Calculated properties

| Formula | Space group | Case | Functional | Remark | Result |
|---|---|---|---|---|---|
| ZB InP | - | substitutional Ta on the In site, net spin 0 μB at charge +2 and 1 μB at charge +1 | HISS | such values missed their lab check | relaxation energy in charge state +2, from the equilibrium geometry of charge state +1 0.19 eV; electron–phonon coupling strength (Huang–Rhys factor) in charge state +2, from the geometry of charge state +1 7.7; ħω_eff, charge state q = +2, along the +2/+1 configuration coordinate 23 meV; relaxation energy in charge state +1, from the equilibrium geometry of charge state +2 0.18 eV; electron–phonon coupling strength (Huang–Rhys factor) in charge state +1, from the geometry of charge state +2 7.4; ħω_eff, charge state q = +1, along the +2/+1 configuration coordinate 23 meV |
| zinc blende GaAs | - | substitutional C on the As site complexed with an As vacancy, net spin 1 μB at charge -1 and 0 μB at charge -2 | r2SCAN meta-GGA | one charge is never the lowest (negative U); the pair isn't bound at some charges; such values missed their lab check | relaxation energy in charge state -1, from the equilibrium geometry of charge state -2 0.60 eV; relaxation energy in charge state -2, from the equilibrium geometry of charge state -1 0.38 eV |
| Hf1 O4 Zr1 | Pc, #7 | substitutional N on the O site, on the O site with 2 Hf + 1 Zr neighbours at a mean 2.11 Å, net spin 1 μB at charge +2 and 0 μB at charge +1, in a metastable form at charge +2 | r2SCAN meta-GGA | such values missed their lab check | relaxation energy in charge state +2, from the equilibrium geometry of charge state +1 1.16 eV; electron–phonon coupling strength (Huang–Rhys factor) in charge state +2, from the geometry of charge state +1 30; ħω_eff, charge state q = +2, along the +2/+1 configuration coordinate 33 meV; relaxation energy in charge state +1, from the equilibrium geometry of charge state +2 1.30 eV; electron–phonon coupling strength (Huang–Rhys factor) in charge state +1, from the geometry of charge state +2 33; ħω_eff, charge state q = +1, along the +2/+1 configuration coordinate 34 meV |
| monoclinic HfO2 | P21/c, #14 | substitutional La on the Hf site complexed with substitutional Zr on the Hf site, net spin 1 μB at charge 0 and 0 μB at charge -1 | DD-r²SCAN | from an extrapolated curve; such values missed their lab check | relaxation energy in charge state 0, from the equilibrium geometry of charge state -1 1.21 eV; electron–phonon coupling strength (Huang–Rhys factor) in charge state 0, from the geometry of charge state -1 39 |
| bixbyite In2O3 | Ia-3, #206 | substitutional Ga on the In site complexed with an In vacancy, on the In site with 6 O neighbours at a mean 2.19 Å and the In site with 6 O neighbours at a mean 2.19 Å, net spin 1 μB at charge -2 and 0 μB at charge -3, in a metastable form at charge -3 | HSE06 hybrid DFT | one charge is never the lowest (negative U); such values missed their lab check | relaxation energy in charge state -2, from the equilibrium geometry of charge state -3 1.09 eV; electron–phonon coupling strength (Huang–Rhys factor) in charge state -2, from the geometry of charge state -3 36; ħω_eff, charge state q = -2, along the -2/-3 configuration coordinate 27 meV; relaxation energy in charge state -3, from the equilibrium geometry of charge state -2 1.32 eV; electron–phonon coupling strength (Huang–Rhys factor) in charge state -3, from the geometry of charge state -2 39; ħω_eff, charge state q = -3, along the -2/-3 configuration coordinate 31 meV |
| m-ZrO2 | - | substitutional Cl on the O site, on the O site with 3 Zr neighbours at a mean 2.09 Å, net spin 0 μB at charge +1 and 1 μB at charge 0 | DD-r²SCAN | such values missed their lab check | relaxation energy in charge state +1, from the equilibrium geometry of charge state 0 0.95 eV; electron–phonon coupling strength (Huang–Rhys factor) in charge state +1, from the geometry of charge state 0 19; ħω_eff, charge state q = +1, along the +1/0 configuration coordinate 42 meV; ħω_eff, charge state q = 0, along the +1/0 configuration coordinate 38 meV |
| corundum (Al2O3) | - | substitutional As on the O site, net spin 1 μB at charge 0 and 0 μB at charge -1 | HISS | such values missed their lab check | relaxation energy in charge state 0, from the equilibrium geometry of charge state -1 1.22 eV; electron–phonon coupling strength (Huang–Rhys factor) in charge state 0, from the geometry of charge state -1 17; ħω_eff, charge state q = 0, along the 0/-1 configuration coordinate 63 meV; relaxation energy in charge state -1, from the equilibrium geometry of charge state 0 1.24 eV; electron–phonon coupling strength (Huang–Rhys factor) in charge state -1, from the geometry of charge state 0 17; ħω_eff, charge state q = -1, along the 0/-1 configuration coordinate 64 meV |
| 4H-SiC | P63mc, #186 | substitutional As on the Si site complexed with the H interstitial, on the hexagonal site of Si, net spin 0 μB at charge +2 and 1 μB at charge +1, in a metastable form at charge +1 | r2SCAN meta-GGA | a lower electronic state was found; one charge is never the lowest (negative U); the pair isn't bound at some charges; from an extrapolated curve; such values missed their lab check | relaxation energy in charge state +1, from the equilibrium geometry of charge state +2 1.27 eV |